Q: What does PBEsol + non-self-consistent spin-orbit coupling on rescaled r²SCAN geometries give for a free-standing 0.43 nm diameter [110] nanowire of W (Im-3m) (4 atoms per repeat)?
A: The density of states at the Fermi level is 0.865 states/(eV atom).

Q: What does RPBE give for the coincidence interface of tetragonal MoSi2(110) with Ti-terminated TiN(111) (4:9 surface unit cells, twist angle 0.1°, in-plane strain in TiN of 0.9% and 0.6%) (remark: not checked against measurements; an idealized interface)?
A: The W_sep for cleavage within the MoSi2, interfacial MoSi2 layer left on the interface is 3.43 J m-2.

Task: estimate the transition-state theory on HSE06-D3(BJ)//r²SCAN+rVV10 result for the reaction SiH3Me → SiH2Me* + H* (SiH3Me = methylsilane) on amorphous HfO2 with 6.7 OH per nm² (1.19 nm² cell, gas at 10 Pa) (remark: r2SCAN+rVV10 missed its lab check on sticking probabilities; one patch of a glass that a learned potential made; with estimated vibrations).
Answer: log k (base 10, k in s⁻¹) for the surface reaction from the adsorbed state at 250 °C 3.8

Q: What does rev-vdW-DF2 give for interstitial O in the Rh(100) subsurface (6 O adatoms per cell (10.4 nm⁻²), the most weakly bound one moved to its preferred site between 2.15 and 4.3 Å deep while the rest remain adsorbed) (remark: the layer reconstructs the surface, and other reconstructions may be lower)?
A: The vibrational wavenumber of O in the frozen host (lowest of its three modes) is 533 1/cm, the middle of the three vibrational frequencies of O (host atoms fixed) is 571 1/cm and the frequency ν of the stiffest of the three localized O modes with the host held fixed is 580 1/cm.

Q: What does ωB97M-V//PBE0-D3(BJ) give for the gas-phase reaction LiBr → Li + Br (remark: not checked against measurements)?
A: The bond strength as the dissociation enthalpy at T = 298 K is 406.1 kJ mol⁻¹, the G(products) − G(reactants) at 298 K and 1 bar is 379 kJ mol⁻¹, the G(products) − G(reactants) at 500 K and 1 bar is 361 kJ mol⁻¹ and the G(products) − G(reactants) at 700 K and 1 bar is 342 kJ mol⁻¹.

Task: estimate the HSE06 ΔSCF on r²SCAN+rVV10 geometries result for a surface Al atom (bonded to 3 O, and to I of the adsorbate; 0.5 Å above the adsorbate-free surface's top heavy atom) beside reacted HfI4 (split into HfI3 (on Al and O) and I (on Al)) on pristine (0001) facet of α-phase Al2O3 (adsorbate coverage of 0.73 per nm²) (remark: its lab check passed, but had no case like this; its calibration, in a metal, may not carry over; other products may be lower).
Answer: Al 2p3/2 binding energy (referenced to the vacuum level of the adsorbate-free surface, calibrated to one measured line) 77.71 eV

Task: estimate the ωB97M-V//ωB97X-D3(BJ) result for the complex of TaBr4 with SiH3Br produced in the gas-phase abstraction reaction between TaBr5 and SiH3 (total electron spin 1/2) (remark: not checked against measurements; strong spin-orbit coupling is left out).
Answer: H(298 K) − ΣH(free reactants, 298 K) -155.2 kJ mol⁻¹

Q: What does r²SCAN-D4/SMD//B3LYP-D4 with no outer waters and a literature proton hydration energy give for the aqueous half-reaction [MoO2Cl2(OH)(H2O)]⁻ + e⁻ ⇌ [MoO2Cl2(OH)]²⁻ + H2O (remark: the same calculation in ωB97M-V/SMD missed its lab check; the method's mean absolute error on like measurements is 0.26 V)?
A: The standard electrode potential vs SHE is -0.63 V.

Task: estimate the RPBE on r²SCAN geometries result for a Pt substitutional on N in NZr (Fm-3m) (rich conditions defined by equilibrium with the elemental solids or by vacancy formation energies falling to zero, other intermetallic or compound phases disregarded) (remark: not checked against measurements).
Answer: heat of solution of bulk platinum at the Zr-rich limit 2.30 eV and heat of solution of bulk platinum at the N-rich limit 4.27 eV

Q: What does rev-vdW-DF2 give for Al(CH3CH(CH2)CH3)3* + Ta(CH3)3Cl2* → Al(CH3CH(CH2)CH3)3Cl* + Ta(CH3)3Cl* on the Al-terminated Al3Ta(110) surface (remark: this method missed its lab check; an adsorbed state has a lower form, perhaps behind a barrier; a lower minimum lies just before the saddle; the top lies below the separated reactants or products)?
A: The reaction barrier referenced to the separately adsorbed reactants is -0.37 eV.

Task: estimate the scalar-relativistic CCSD(T) result for the isolated neutral As–Re diatomic system (lowest state found, impact parameter b = 0, vs. E_cm) (remark: not checked against measurements; lacks spin-orbit coupling, which matters here).
Answer: distance of closest approach at 1 eV 1.824 Å, distance of closest approach at 3 eV 1.749 Å, distance of closest approach at 10 eV 1.605 Å, distance of closest approach at 30 eV 1.411 Å, distance of closest approach at 100 eV 1.144 Å and distance of closest approach at 300 eV 0.903 Å

Task: estimate the transition-state theory on rev-vdW-DF2//r²SCAN+rVV10 (no better than guessing on published processes) result for the initial uptake of tricarbonyl(1,3-cyclohexadiene)ruthenium with no inhibitor on natively oxidized Cu (modeled by Cu2O(100), 5.6 μ-OH/nm²) vs amorphous SiO2 (4.1 OH/nm²) (precursor pressure of 10 Pa) (remark: this method missed its lab check on sticking probabilities; first steps on ideal surfaces, not a film's selectivity; one patch of a glass that a learned potential made; the limits are for a further step that takes 1 s or no time; the slab has a lower form; this approach missed its lab check on selectivity; uptake on SiO2 may be too low).
Answer: lower-bound log₁₀ uptake-rate ratio, oxidised Cu/SiO2, at 150 °C -9.3, lower-bound log₁₀ uptake-rate ratio, oxidised Cu/SiO2, at 250 °C -7.5, lower-bound log₁₀ uptake-rate ratio, oxidised Cu/SiO2, at 350 °C -6.3, upper limit of log10 of the uptake rate on oxidised Cu over that on SiO2 at 150 °C 0.0, upper limit of log10 of the uptake rate on oxidised Cu over that on SiO2 at 250 °C 1.9 and upper limit of log10 of the uptake rate on oxidised Cu over that on SiO2 at 350 °C 1.3

Q: What does rev-vdW-DF2 give for the decomposition of surface-bound N2H4 to surface-bound NH2NH and hydrogen adatom on Mo(321) (remark: this method missed its lab check)?
A: The activation energy from the adsorbed reactant is 0.60 eV and the energy of the activated complex relative to the reactant in the gas phase is -1.28 eV.

Q: What does r²SCAN-D4//ωB97X-D3(BJ) give for the gas-phase dissociative electron attachment e⁻ + TiF4(PMe3) → TiF4⁻ + PMe3 (remark: not checked against measurements)?
A: The minimum energy thermochemically required for the reaction at 0 K is -0.45 eV.

Task: estimate the r²SCAN result for lanthanum-doped wurtzite Al0.67Sc0.33N (16.7% of cation sites) ((0001) film, ε_xx = ε_yy = +3%, single SQS cell (Al24Sc16La8N48)) (remark: the same calculation in r2SCAN+rVV10 missed its lab check).
Answer: kt2 (electromechanical coupling) 18.9 %

Q: What does HSE06 on r²SCAN geometries give for a Zn atom (with a share of the trapped electrons; neighbours O at 2.01, 2.01 and 2.22 Å; nearest metal Ga at 2.48 Å; 3.75 Å from the defect) at interstitial H (charge -1; as a hydroxyl; nearest metals Ga at 2.4 Å, Ga at 2.5 Å, Zn at 2.8 Å, Ga at 2.9 Å and Ga at 3.1 Å) in non-crystalline InGaZnO4 (remark: such values missed their lab check; a learned potential made the glass; metals trap two of the electrons, and in HSE06 such forms are almost never as stable as charge +1)?
A: The ⁶⁷Zn C_Q is 28.0 MHz and the EFG asymmetry parameter η is 0.74.

Q: What does transition-state theory on ωB97M-V//PBE0-D3(BJ) give for the gas-phase reaction In(NMe2)3 + NH3 → In(NH2)(NMe2)2 + HNMe2 (remark: not checked against measurements; the saddle lies below the separated products; the reactants first form a complex; the barrier from the reactants' complex may be much higher)?
A: The log10 of the rate per molecule in s⁻¹ at a co-reactant partial pressure of 100 Pa and 200 °C is 4.2, the log10 of the rate per molecule in s⁻¹ at a co-reactant partial pressure of 100 Pa and 300 °C is 3.9 and the log10 of the rate per molecule in s⁻¹ at a co-reactant partial pressure of 100 Pa and 400 °C is 3.7.

Task: estimate the PBEsol on r²SCAN geometries result for an Cu atom occupying an W site in amorphous WSi2 (unweighted average over sites) (remark: not checked against measurements; a learned potential made the glass).
Answer: E_f of the substitutional defect relative to bulk Cu and bulk W 1.03 eV

Task: estimate the r²SCAN+rVV10 result for an unsupported (001) nanosheet comprising 2 cationic layers of orthorhombic Pca21-ZrO2 (P ∥ c, OH⁻(ads) on the P+ face and H⁺(ads) on the P− face, 1 of each per 27 Å² cell) (remark: not checked against measurements; it may have no barrier to the lower form; only metastable).
Answer: mean length of the bonds from OH to its 2 coordinating metal ions at the negative polar termination 2.21 Å and mean net charge from Bader analysis of OH with 2 cation neighbours on the polarisation's negative face -0.68 e

Task: estimate the LDA result for polar orthorhombic (Pca21) HfO2 with Sc on 12.5% of the cation sites and compensating vacancies on 3.12% of the O sites ((111) film at +2% biaxial strain, one quasi-random Hf28Sc4O62 cell, single domain, axis 1 the long one and 3 along the polarization as counted from fluorite) (remark: not checked against measurements).
Answer: clamped-film piezoelectric coefficient d33,f along the film normal 1.12 pm/V

Task: estimate the PBE0-D3(BJ)//ωB97X-D3(BJ) result for the electron-impact fragmentation of SiCl3Br gas into the cation SiCl3⁺ and the atomic anion Br⁻ (remark: not checked against measurements).
Answer: minimum energy thermochemically required for the reaction at 0 K 8.52 eV

Task: estimate the RPBE//rev-vdW-DF2 result for the reaction Ti(N(CH3)2)(NH)* → Ti(N(CH3)2)N* + H* on N/Ti-terminated TiN(100) (remark: the barrier may be too low, as DFT didn't follow the whole path).
Answer: activation energy from the adsorbed reactant 1.02 eV

Task: estimate the RPBE on rescaled r²SCAN geometries result for a free-standing 1.16 nm thick (100) film of Ir (Fm-3m) (6 atomic layers, with 6.7 F atoms/nm² adsorbed in an ordered layer on the top face, 300 K, current along [011]) (remark: not checked against measurements).
Answer: Sharvin conductance per width G_Sh/W at a Fermi-level offset of -0.2 eV 20.3 G₀/nm, Sharvin conductance per width G_Sh/W at a Fermi-level offset of -0.1 eV 18.4 G₀/nm, Sharvin conductance per width G_Sh/W at a Fermi-level offset of +0.1 eV 17.4 G₀/nm and Sharvin conductance per width G_Sh/W at a Fermi-level offset of +0.2 eV 16.9 G₀/nm

Task: estimate the r²SCAN on r²SCAN+rVV10 geometries result for 2H-MoSe2:Br (P63/mmc, 6.25% Se-site substitution, [Br] = 2.0×10²¹ cm⁻³) (bulk layered compound, periodic impurities in the neutral charge state, lattice vectors from r2SCAN+rVV10 before doping, SOC off) (remark: the same calculation in HSE06 missed its lab check; the sampled k-points may miss some valleys).
Answer: optical effective mass of the undoped host with the same number of electrons added in a jellium background 0.773 m_e and unscreened plasma frequency of the undoped host with the same number of electrons in a jellium background 1.90 eV

Q: What does RPBE//rev-vdW-DF2 give for the elementary step CH2* + O* → CH* + OH* on Ru(10-11)?
A: The reaction barrier referenced to the separately adsorbed reactants is 1.11 eV.

Q: What does r²SCAN+rVV10 give for the band of the bend of OH bonded to Hf (2 modes per cell) at the reacting site after the step Hf-O-H* + SiH3(NiPr2) → Hf-O-SiH3* + HNiPr2 (earlier: HfCl4 binds at O-H and loses Cl as HCl, then H2O replaces the grafted group's Cl with OH, releasing HCl (three times)) on α-cristobalite SiO2(101) with 4.9 single silanols per nm² (1.6 nm² cell) (remark: such values missed their lab check in r2SCAN+rVV10; the product may have lower forms; less sure, as it couples to atoms that were held)?
A: The intensity-weighted mean harmonic frequency is 639 1/cm and the harmonic wavenumber after deuteration (H → D) is 478 1/cm.

Q: What does PBEsol + non-self-consistent spin-orbit coupling on rescaled r²SCAN geometries give for a free-standing 1.02 nm thick (100) film of RuSi (Pm-3m) (7 atomic layers, both faces Si-terminated) (remark: functionals differ widely on its moments)?
A: The density of states at the Fermi level is 0.645 states/(eV atom).

Q: What does HSE give for V_O near the a-Al2O3/a-SiO2 interface (2.1 Å from interface 1 in a-Al2O3, coordinated by 3 Al) (remark: one site in one model; shallow levels aren't counted; a lower structure may be missing)?
A: The equilibrium trap charge state with E_F at E_v of a-Al2O3 is 2 e and the stable charge state at the CBM of amorphous Al2O3 is 0.00 e.

Q: What does ωB97M-V/SMD//B3LYP-D4 give for water-solvated Si(NH2)3-NH2 (prior to attack on the bond marked by the dash)?
A: The Si(central)–N(leaving) Wiberg index is 0.80, the charge of the central Si in Knizia's intrinsic atomic orbital scheme is 1.73 e, the charge of the departing N atom in the intrinsic atomic orbital basis is -1.06 e, the E(HOMO) is -9.204 eV and the E_LUMO (possibly a diffuse state) is 0.841 eV.

Task: estimate the LAK on r²SCAN geometries result for an O atom (bonded to 3 In and 1 Ga; 3.26 Å from the defect) at interstitial H (charge -1; as a hydroxyl; nearest metals Zn at 2.3 Å, In at 2.6 Å, In at 2.7 Å, In at 3.0 Å and In at 3.0 Å) in amorphous oxide with a metal composition of In:Ga:Zn = 2:1:1 (remark: such values missed their lab check; a learned potential made the glass; it may ionize in a larger cell; metals trap two of the electrons, and in HSE06 such forms are almost never as stable as charge +1).
Answer: nuclear quadrupole coupling constant C_Q of ¹⁷O -3.17 MHz

Task: estimate the r²SCAN+rVV10 result for a top Ga atom (originally bonded to 5 F) carrying 1 acac (the surface has 1 F fewer) on GaF3(01-12) at its fivefold site (2.01 nm² cell).
Answer: Bader charge q of the gallium atom 2.22 e, sum of the Bader charges of the ligands -0.57 e, outward atomic displacement of Ga 0.18 Å, shortest bond distance from the Ga atom to the surface 1.88 Å and number of unbroken bonds between the Ga atom and the surface 5

Q: What does HSE give for interstitial H near the interface of HfO2 on Si(001) (6.9 Å into the amorphous HfO2 from interface 2, the lower (001) face of Si against HfO2, bonded to 1 O at charge +1, bonded to 2 Hf at charge -1) (remark: one site in one model)?
A: The integrated spin density in charge state -1 is 0.00 Bohr magnetons, the shortest bond length of the H atom, to Hf, charge state -1 is 1.876 Å and the IAO partial charge on H (charge state -1) is -0.28 e.